Within WC, a free-standing 2D crystal of CdSeSnTe (on the lattice of SnGeSeTe) is found to have a density of states within about 0.2 eV of the Fermi level of 0.175 states/eV per atom. Cu6SbSn (space group No. 25) (+1.5% uniaxial strain along [001]) was studied in PBE, where its density of states within about 0.2 eV of the Fermi level equals 0.224 states/eV per atom and its uniaxial stress, positive in tension equals 1.102 GPa. Ag5CuSn2 (space group No. 25) was studied in PW91, where its density of states within about 0.2 eV of the Fermi level equals 0.291 states/eV per atom. face-centered cubic Pd was studied in revPBE, where its density of states within about 0.2 eV of the Fermi level equals 2.267 states/eV per atom and its mean Fermi velocity equals 2.689 10⁵ m/s. CGe3 (space group No. 156) was studied in PBEsol, where its density of states within about 0.2 eV of the Fermi level equals 0.176 states/eV per atom. Within r2SCAN+rVV10, CdSn3O4 (space group Pmm2) (at 6 GPa) (remark: doubtful) is found to have a density of states within about 0.2 eV of the Fermi level of 0.093 states/eV per atom. MgNiZn (space group No. 74) was studied in PBE, where its density of states within about 0.2 eV of the Fermi level equals 0.437 states/eV per atom. Within PBE, MoTa2 (space group P-3m1) is found to have a density of states within about 0.2 eV of the Fermi level of 0.965 states/eV per atom, a shear modulus (Hill average) of 62.07 GPa, a Young's modulus (Hill average) of 170.1 GPa, an elastic constant C11 of 298.9 GPa, an elastic constant C12 of 187.2 GPa and an elastic constant C13 of 182.3 GPa.